We ran RPBE on a single Ru adatom on Ni(111) and found that its shortest distance to an Ni atom at the most stable adsorption site is 2.35 angstrom, its vertical distance above the outermost atom of the clean surface, at the minimum-energy site is 1.81 angstrom, its q_Bader at the most stable adsorption site is 0.05 e, its abs(m_s) of the adatom from Hirshfeld partitioning, lowest-energy adsorption site is 2.44 μ_B and its hcp versus fcc hollow energy difference, hcp minus fcc is -0.027 eV.